DFT results

## α-CTa2 [P-3m1], (11-20) surface, 6.2 Å film
r²SCAN results
mean NN distance: 2.119 Å
height difference between the highest and lowest nuclei in the film: 4.558 Å
shortest interatomic contact: 2.095 Å

## MoWTe$_4$ [#35], 2D sheet, thickness of 3 layers
r2SCAN+rVV10 results
mean NN distance: 2.720 Å
vertical distance between the top and bottom atoms: 18.13 Å
mean spacing of neighbouring layers: 7.267 Å